Calculated properties

- 4H-silicon carbide, Al<sub>Si</sub>–C<sub>i</sub> complex, 4H polytype, charge +1, on the Si site with 4 C at 1.89 to 1.90 Å and the C site with 4 Si at 1.89 Å, atom: Al with 5 C at 1.93 to 2.46 Å, part of the defect: r2SCAN ΔSCF (remark: such values missed their lab check, which had only other elements) core-level Al 2p binding-energy shift (relative to Al on Si's site at charge -1) 1.44 eV, initial-state part of the Al 2p shift (relative to Al on Si's site at charge -1) 1.44 eV, final-state (screening) part of the Al 2p shift (relative to Al on Si's site at charge -1) 0.00 eV
- TaN(001)/a-Al<sub>2</sub>O<sub>3</sub>/TaN(001) stack with 4.8 extra O atoms per nm², Al atom (bonded to 1 F at 1.71 Å and 3 O at 1.75 to 1.79 Å; bonded to the added F; 3.5 Å into the amorphous Al2O3 from the electrode's outer plane) at interstitial F (2.0 Å into the amorphous Al2O3 from the electrode's outer plane) in a stack: r2SCAN ΔSCF (remark: atoms' shifts narrowly missed their lab check; one small model of the interface; the stack has a lower, rebuilt form; the shift's zero is unsure by a few tenths of an eV; the frozen core made Al's shifts 12% off in test molecules) core-level Al 2p binding-energy shift (relative to the mean line 3 to 5.5 Å from the metal in the amorphous Al2O3 without the defect) 0.61 eV
- amorphous Al<sub>2</sub>O<sub>3</sub> film on amorphous InGaZnO<sub>4</sub>, Al atom (bonded to 4 O at 1.70 to 1.84 Å; 3.0 Å from the defect's centre; 1.9 Å into the amorphous Al2O3 from the interface) at an O vacancy with added S (charge +2; 0.7 Å into the amorphous InGaZnO4 from the interface) in a stack: r2SCAN ΔSCF on HSE06 geometries (remark: atoms' shifts narrowly missed their lab check; one small model of the interface; includes a wider rearrangement of the stack; atoms move off their sites; the frozen core made Al's shifts 12% off in test molecules) core-level Al 2p binding-energy shift (relative to the mean line inside the amorphous Al2O3 without the defect) 0.52 eV
- aluminum nitride, Li<sub>Al</sub>–H<sub>i</sub> complex, charge -1, atom: Al with 4 N at 1.84 to 1.92 Å and 1 Li at 2.57 Å, 2.6 Å from the defect: HSE06 ΔSCF on r2SCAN geometries (remark: such values missed their lab check, which had only other elements) core-level Al 2p binding-energy shift (relative to the perfect crystal) -0.72 eV